Calculated properties

With r2SCAN meta-GGA, we obtain for a Zn atom (bonded to 5 O; to 4 O without the defect; 2.58 Å from the defect) at interstitial H (charge -1; as a hydroxyl; nearest metals Ga at 2.6 Å, Zn at 2.6 Å, Ga at 2.7 Å, Zn at 2.7 Å and In at 3.0 Å) in a-InGaZnO4 (cooling rate 270 K/ps) (remark: such values missed their lab check; a learned potential made the glass; it may ionize in a larger cell; metals trap two of the electrons, and in HSE06 such forms are almost never as stable as charge +1; includes a lasting rearrangement of the glass) a nuclear quadrupole coupling constant C_Q of ⁶⁷Zn of -21.1 MHz and a quadrupolar asymmetry parameter ηQ of 0.86.